Computed values

Crystal; Symmetry; System; Method; Remark; Result
(010)-oriented Ni₅CuAl₆ surface; Cmmm, No. 65; t_film = 18.3 Å; PBEsol; -; γ_surf 1.8 J/m²
CsYAg₈; C2/m, No. 12; -; PBE; -; "a-axis lattice constant 13.81 Å; b 4.704 Å; c-axis lattice parameter 9.077 Å; density ρ 6.393 g/cm³; mean nearest-neighbour distance 2.925 Å; ∠(a, c) of the conventional cell 107.1 degrees"
LaCuSb₂; P4/nmm, No. 129; neutral La vacancy defect, 32-atom simulation cell; PBEsol; -; "average outward breathing displacement of the defect's nearest neighbours -0.071 Å; maximum change in position of a host atom 0.189 Å"
SnPb₂SiGe₄; Amm2, No. 38; neutral Si vacancy defect, 32-atom simulation cell; r2SCAN; -; density of states N(E) averaged over approximately EF ± 0.4 eV 0.350 states/eV per atom
(101̄0)-oriented HfOs₂ Laves phase surface; -; t_film = 9.0 Å; PBE; -; "mean nearest-neighbour distance 2.641 Å; slab thickness between the outermost nuclei 7.639 Å; min. internuclear distance 2.405 Å"
LuRh₃B₂; P6/mmm, No. 191; -; PBE; -; calculated bandgap energy 0.0 eV
ZrScAg₆; P6̄m2, No. 187; -; r2SCAN; -; volume per atom 18 Å^3/atom
HfPt₃S₃Se₅; Pm, No. 6; isolated sheet, N = 2 layers; HSE06; -; calculated smallest direct gap 1.496 eV
2H-CdI₂; P3̄m1, No. 164; isolated sheet, N = 3 layers; HSE06@PBE; -; ionisation energy 6.8 eV
(110)-oriented beta-PtI₂ surface; P2₁/c, No. 14; t_film = 10.3 Å; optB88-vdW; -; γ_surf 0.3 J/m²
ZnSiN2; P3m1; (11-20) surface, 7.7 Å film; PBE; -; "mean nearest-neighbour distance 1.773 Å; slab thickness between the outermost nuclei 6.728 Å; min. internuclear distance 1.641 Å"
CsAuI₂Cl; I4/mmm, No. 139; -; PBEsol; doubtful: the cell and its end members may not have kept one structure; energy of mixing ΔE_mix (reference states: CsAuCl₃ and CsAuI₃, both in space group I4/mmm) 1.745 meV atom⁻¹
VNbC₂; R3̄m, No. 166; neutral antisite vanadium on the Nb sublattice, 28-atom host supercell, chemical potentials taken from the elemental phases; LAK; doubtful: it includes the strain energy of another functional's geometry; formation energy -0.1 eV
CuSnO₂; -; isolated sheet; PBE; doubtful; workfunction 5.2 eV
willemite-II Si₃N₄; -; neutral N vacancy defect, 28-atom simulation cell, Si-rich chemical potentials; PBEsol; -; formation energy 3.4 eV
(112̄0)-oriented NiFe surface; R3̄m, No. 166; t_film = 3.8 Å; r2SCAN; -; workfunction 4.0 eV